With r2SCAN on HSE06 geometries, we obtain for the complex formed by a tungsten-on-hafnium substitution and a hydrogen interstitial in HfZrO₄ (HZO) (space group Pc, no. 7) (polar orthorhombic phase, Hf and Zr in alternate (001) planes, charge 0, spin 1/2, about C1 symmetry, nucleus: O with 1 Hf at 2.10 Å, 1 H at 2.11 Å, 2 Zr at 2.15 to 2.26 Å and 1 W at 2.22 Å, 2.22 Å from the atom with the most spin) a quadrupole coupling eQVzz/h of ¹⁷O of -3.48 MHz and a net spin on the atom (in its Voronoi cell) of 0.016 electrons.

Calculations on Fe on Ga's site next to Li on Ga's site in beta-Ga2O3 (space group C2/m) (charge -1, spin 2, on the Ga site with 4 O at a mean 1.84 Å and the Ga site with 6 O at a mean 2.00 Å, about C1 symmetry, nucleus: O with 3 Ga at 1.88 to 2.09 Å and 1 Fe at 2.01 Å, 2.01 Å from the atom with the most spin) with r2SCAN on HSE06 geometries yield a quadrupole coupling eQVzz/h of ¹⁷O of -2.04 MHz and a net spin on the atom (in its Voronoi cell) of 0.051 electrons.

Calculations on a technetium-on-hafnium substitution in monoclinic hafnium oxide (charge -1, spin 1, about C1 symmetry, nucleus: O with 1 Tc at 2.00 Å and 2 Hf at 2.04 to 2.07 Å, 2.0 Å from the atom with the most spin) with r2SCAN on HSE06 geometries yield a quadrupole coupling eQVzz/h of ¹⁷O of -2.34 MHz and a net spin on the atom (in its Voronoi cell) of 0.072 electrons.

With r2SCAN on HSE06 geometries, we obtain for the complex formed by a calcium-on-aluminum substitution and a zirconium-on-aluminum substitution in α-alumina (space group R3̄c, no. 167) (charge +1, spin 1/2, about C1 symmetry, nucleus: O with 4 Al at 1.87 to 2.19 Å and 1 O at 2.12 Å, with the most spin) a quadrupole coupling eQVzz/h of ¹⁷O of -7.25 MHz and a net spin on the atom (in its Voronoi cell) of 0.446 electrons.

Calculations on the complex formed by an aluminum-on-silicon substitution and a hydrogen interstitial in ZrSiO₄ (zirconium silicate) (space group I4₁/amd, no. 141) (charge -1, spin 1/2, about C1 symmetry, nucleus: O with 1 Si at 1.61 Å and 2 Zr at 2.21 to 2.22 Å, 2.22 Å from the atom with the most spin) with r2SCAN on HSE06 geometries (remark: this charge is never the stable one; the sign means little, as η is near 1) yield a quadrupole coupling eQVzz/h of ¹⁷O of -2.46 MHz.

Calculations on the complex formed by a nitrogen-on-oxygen substitution and a scandium-on-zirconium substitution in monoclinic zirconia (charge +1, spin 1/2, on the O site with 3 Zr at a mean 2.09 Å, about C1 symmetry, nucleus: O with 1 N at 1.38 Å, 1 Sc at 2.27 Å and 2 Zr at 2.28 Å, 1.38 Å from the atom with the most spin) with r2SCAN on HSE06 geometries yield a quadrupole coupling eQVzz/h of ¹⁷O of -11.5 MHz and a net spin on the atom (in its Voronoi cell) of 0.121 electrons.

With r2SCAN on HSE06 geometries, we obtain for a chromium-on-titanium substitution in anatase (titanium dioxide) (charge -1, spin 3/2, about D2d symmetry, nucleus: O with 2 Ti at 1.87 to 1.95 Å and 1 Cr at 1.97 Å, 1.97 Å from the atom with the most spin, mean of 4 alike) a quadrupole coupling eQVzz/h of ¹⁷O of -1.61 MHz and a net spin on the atom (in its Voronoi cell) of 0.021 electrons.

Calculations on the complex formed by a magnesium-on-silicon substitution and a sulfur-on-oxygen substitution in low quartz (silica) (charge +1, spin 1/2, about C1 symmetry, nucleus: O with 1 Si at 1.57 Å and 1 Mg at 1.84 Å, 3.06 Å from the atom with the most spin) with r2SCAN on HSE06 geometries (remark: this charge is never the stable one) yield a quadrupole coupling eQVzz/h of ¹⁷O of -2.34 MHz and a net spin on the atom (in its Voronoi cell) of 0.011 electrons.

With r2SCAN on HSE06 geometries, we obtain for Al on Ge's site next to a vacancy of O in rutile GeO2 (space group P42/mnm) (charge 0, spin 1/2, about C2v symmetry, nucleus: O with 3 Ge at 1.87 to 1.93 Å, 1.87 Å from the atom with the most spin) (remark: this charge is never the stable one) a quadrupole coupling eQVzz/h of ¹⁷O of 8.88 MHz and a net spin on the atom (in its Voronoi cell) of 0.109 electrons.

Calculations on the complex formed by an aluminum-on-silicon substitution and a phosphorus-on-silicon substitution in hafnon (hafnium silicate) (charge -1, spin 1/2, about C1 symmetry, nucleus: O with 1 P at 1.68 Å and 2 Hf at 2.12 to 2.20 Å, 1.68 Å from the atom with the most spin) with r2SCAN on HSE06 geometries (remark: this charge is never the stable one) yield a quadrupole coupling eQVzz/h of ¹⁷O of -4.14 MHz and a net spin on the atom (in its Voronoi cell) of 0.167 electrons.

With PBEsol on HSE06 geometries, we obtain for the complex formed by a germanium-on-lanthanum substitution and an oxygen self-interstitial in A-lanthanum oxide (charge +2, spin 1/2, about C1 symmetry, nucleus: O with 4 La at 2.35 to 2.41 Å and 1 O at 2.57 Å, 2.57 Å from the atom with the most spin) (remark: the sign means little, as η is near 1) a quadrupole coupling eQVzz/h of ¹⁷O of -0.86 MHz.

With r2SCAN on HSE06 geometries, we obtain for B on Si's site next to O on N's site in Si2N2O (space group Cmc21) (charge +1, spin 1/2, about C1 symmetry, nucleus: O with 2 Si at 1.61 to 1.66 Å, 2.73 Å from the atom with the most spin) a quadrupole coupling eQVzz/h of ¹⁷O of -5.13 MHz and a net spin on the atom (in its Voronoi cell) of 0.025 electrons.

Calculations on F on O's site next to Ti on Mg's site in MgO (space group Fm-3m) (charge 0, spin 3/2, about Cs symmetry, nucleus: O with 6 Mg at 2.10 to 2.13 Å, 3.58 Å from the atom with the most spin, mean of 2 alike) with r2SCAN on HSE06 geometries yield a quadrupole coupling eQVzz/h of ¹⁷O of 0.40 MHz and a net spin on the atom (in its Voronoi cell) of 0.011 electrons.

With HSE06, we obtain for the complex formed by a nitrogen-on-oxygen substitution and a tungsten-on-indium substitution in InGaZnO₄ (IGZO) (space group P2/m, no. 10) (Ga and Zn ordered in rows, charge +1, spin 1/2, on the In site with 6 O at a mean 2.19 Å and the O site with 1 Ga and 3 In at a mean 2.15 Å, about Cs symmetry, nucleus: O with 1 W at 2.02 Å, 1 Zn at 2.04 Å and 2 In at 2.22 to 2.23 Å, 2.02 Å from the atom with the most spin, mean of 2 alike) (remark: sensitive to the k-mesh; the sign means little, as η is near 1) a quadrupole coupling eQVzz/h of ¹⁷O of -1.20 MHz and a field-gradient asymmetry η of 0.93.